Computed values

Compound; Space group; Theory; Calculated energy band gap [eV]
beta-HgO2; -; HSE06; 1.8
Cs2ReClF5; No. 107; HSE06; 3.9
YbRhGe; No. 62; r²SCAN; 0.0
CsKCo2Cl8; No. 2; HSE06; 2.5